Calculated properties

Crystal & Symmetry & System & Theory & Remark & Result \\
\hline
BiOI & - & 2D form, both in-plane lattice constants changed by +2.25% & WC & - & hole effective mass (harmonic mean over directions) 0.540 m0 \\
AuCuIn2Si4 & No. 156 & - & PET-MAD-S 1.6 (machine-learned potential) & - & formation energy 0.3 eV/atom \\
Ru2Co2Al7 & No. 12 & - & MACE-MPA-0 (machine-learned potential) & doubtful: it relaxed to a cell whose proportions differ from the given one's by over 8% & V/N 14 Å^3/atom \\
HgF & F-43m & - & HSE06+D3(BJ) & - & calculated VBM–CBM gap 0.0 eV \\